First-principles data

Within RPA@r²SCAN, LiHfRhPb (F-43m, No. 216) is found to have an energy of formation of -0.5 eV per atom.
Within DFT (PBEsol), RbLuSe2 (R-3m, No. 166) is found to have an energy of formation of -1.7 eV per atom.
Pt2NiAl (P4/mmm, No. 123) was studied in optPBE-vdW, where its energy of formation equals -0.7 eV per atom.
ZrGaIn2 (I4/mmm, No. 139) was studied in PET-OMAD-S (machine-learned potential), where its energy of formation equals -0.4 eV per atom.
MoWSe2Te2 (P-6m2, No. 187) was studied in r²SCAN+rVV10, where its energy of formation equals -0.4 eV per atom.
Within MS0, magnesium ditantalate (C2/m, No. 12) (remark: doubtful: it includes the strain energy of another functional's geometry) is found to have an energy of formation of -2.9 eV per atom.
Within DFT (PBEsol), Na2CuPS4 (I-4, No. 82) is found to have an energy of formation of -0.7 eV per atom.
Cd3Sc3Bi3SeS2 (Cm, No. 8) was studied in BEEF-vdW, where its energy of formation equals -0.5 eV per atom.
Nb2Zn (I4/mmm, No. 139) was studied in RPA@r²SCAN, where its energy of formation equals 0.0 eV per atom.
Ca2ScWS3O3 (P1, No. 1) was studied in HSE06 hybrid DFT, where its energy of formation equals -2.1 eV per atom.
AgCd2InSe4 (I-42m, No. 121) was studied in rSCAN (remark: doubtful: it includes the strain energy of another functional's geometry), where its energy of formation equals -0.6 eV per atom.
Ti3NbN4 (I4/mmm) was studied in DFT (PBEsol), where its energy of formation equals -1.7 eV per atom.
Within DFT-LDA, Zr8Fe3Ge (P422, No. 89) (remark: doubtful: it includes the strain energy of another functional's geometry) is found to have an energy of formation of -0.3 eV per atom.
Within MS0, LaScN2 (Cmmm, No. 65) (remark: doubtful: it includes the strain energy of another functional's geometry) is found to have an energy of formation of -1.5 eV per atom.
HfZr2In9 (Fmmm, No. 69) was studied in PET-OMat-S (machine-learned potential), where its energy of formation equals -0.2 eV per atom.
Hg3SSe2 (Cc, No. 9) was studied in DFT (PBEsol), where its energy of formation equals -0.2 eV per atom.
Within SevenNet-l3i5 (machine-learned potential), BaIn2O4 (I41/amd) is found to have an energy of formation of -1.9 eV per atom.
Within OFR2, Cs2KMoCl6 (Fm-3m) is found to have an energy of formation of -1.7 eV per atom.
Al6N3PAs2 (P31m, No. 157) was studied in HSE06 hybrid DFT, where its energy of formation equals -0.6 eV per atom.
Ba2PdPtGe6 (Amm2, No. 38) was studied in MACE-MPA-0 (machine-learned potential), where its energy of formation equals -0.6 eV per atom.
Within r2SCAN meta-GGA, Al3BN2P2 (P-4m2, No. 115) is found to have an energy of formation of -0.9 eV per atom.
Ge4SSeTe2 (R3m, No. 160) was studied in DFT (PBEsol), where its energy of formation equals -0.2 eV per atom.
Al4PAsSb2 (P3m1, No. 156) was studied in AM05, where its energy of formation equals -0.2 eV per atom.
Within r²SCAN+SOC, Zr4CdGa (I422, No. 97) is found to have an energy of formation of -0.2 eV per atom.
Ca2ScWO6 (C2/m, No. 12) was studied in BEEF-vdW, where its energy of formation equals -2.9 eV per atom.
LaBr2I (R-3m, No. 166) was studied in r²SCAN+D3(BJ), where its energy of formation equals -2.2 eV per atom.
Within RPA@r²SCAN, IrPdMg2 (Fm-3m, No. 225) is found to have an energy of formation of -0.5 eV per atom.
Within DFT-LDA, monocalcium gallate (Fd-3m, No. 227) is found to have an energy of formation of -2.5 eV per atom.
In2AlNSb2 (P3m1, No. 156) was studied in HSE06 hybrid DFT, where its energy of formation equals 0.0 eV per atom.
Within PET-OMat-S (machine-learned potential), HfAuSn (F-43m, No. 216) is found to have an energy of formation of -0.3 eV per atom.
Al2BP2As (P3m1) was studied in PET-MAD-S 1.6+D3(BJ) (machine-learned potential), where its energy of formation equals -0.4 eV per atom.
Within vdW-DF-cx, tetraarsenic triselenide (R-3m, No. 166) is found to have an energy of formation of -0.1 eV per atom.